Simulation summary

At the PBEsol level, TaW2MoS8 in Pmm2 (+2.4% [100] uniaxial strain, lateral dimensions fixed) shows an average DOS within approximately ±0.4 eV of the Fermi level of 0.214 states/eV per atom.

According to PW91, Li2TaNbP2Cl2 in P-6m2 has an average DOS within approximately ±0.4 eV of the Fermi level of 0.562 states/eV per atom.